HfO2 [Pca21], Nb on Hf's site by r2SCAN meta-GGA (remark: the spin is unsure) → m_loc(Nb), q = -1, PAW-sphere projection 1.44 Bohr magnetons, m_loc(Nb), q = -4, PAW-sphere projection 0.76 Bohr magnetons